Simulation summary

monoclinic HfO₂, Hf-site Tc, charge +1, spin 1, about C1 symmetry, nucleus: Tc with 7 O at 1.93 to 2.15 Å, part of the defect and with the most spin; DD-PBE0 on HSE06 geometries (remark: transition-metal guests' couplings missed their lab check; the orbital term is left out, and may be large); a_iso for technetium-99: -338 MHz; ⁹⁹Tc dipolar hyperfine constant b (A∥ = a + 2b): 39.0 MHz
rutile O₂Ti, Ti-site Tc, charge -1, spin 1, about D2h symmetry, nucleus: Tc with 6 O at 2.00 to 2.05 Å, part of the defect and with the most spin; PBEsol on HSE06 geometries (remark: transition-metal guests' couplings missed their lab check; the orbital term is left out, and may be large); a_iso for technetium-99: -240 MHz; ⁹⁹Tc dipolar hyperfine constant b (A∥ = a + 2b): 50.9 MHz